According to r²SCAN+rVV10 and r²SCAN, Sr3In2As4 (Pnnm, no. 58) has a strongest IR peak position of 170 cm⁻¹, an intensity of the strongest IR band of 799 km/mol, a total intensity of the IR-active modes of 2347 km/mol and an ω_LO,max of 227 cm⁻¹.
According to r²SCAN, SrB2S4 (P21/c, no. 14) has an average second-order on-site IFC of Sr atoms of 60 N/m, an average second-order on-site IFC of B atoms of 248 N/m and an average second-order on-site IFC of S atoms of 193 N/m.
According to HSE, tetragonal Ag2CdI4 (I-42m, no. 121) has an ε_∞ of 4.29, a refr. index of 2.07, a birefringence of 0.006, a below-gap reflectance of 0.122 and an electronic polarizability α_e of 32.0 Å³ per formula unit.
At the r²SCAN level, Ti3B4 (Immm) shows a mean CLTE (100 K) of 1.2 ppm/°C, a mean CLTE (200 K) of 3.9 ppm/°C, a mean CLTE (300 K) of 5.6 ppm/°C, a mean CLTE (400 K) of 6.5 ppm/°C, a mean CLTE (500 K) of 7.1 ppm/°C and a mean CLTE (700 K) of 7.7 ppm/°C.
According to r²SCAN, La3Y13O24 (C2, no. 5) has an upper limit of the energy barrier to polarisation reversal of 168 meV atom⁻¹, a polar double-well depth (upper bound) of 168 meV atom⁻¹, an upper limit of the intrinsic coercive field of 57.6 MV/cm and an energy difference ΔE (non-polar reference minus polar structure) of 168 meV atom⁻¹.
According to r²SCAN+rVV10, RhSbS4 (C2/m, no. 12) has a distance between the nearest rhodium and sulfur atoms of 2.37 Å and a distance between the nearest antimony and sulfur atoms of 2.49 Å.
According to r²SCAN+rVV10, KP (P212121, no. 19) has an average vibrational frequency of the potassium atoms of 116 cm⁻¹ and an average vibrational frequency of the phosphorus atoms of 236 cm⁻¹.
At the r²SCAN level, SrNb2O6 (C2/m, no. 12) (at 300 K) shows a wavenumber below which vibrational modes carry 50% of the heat current of 63 cm⁻¹ and a wavenumber below which vibrational modes carry 90% of the heat current of 319 cm⁻¹.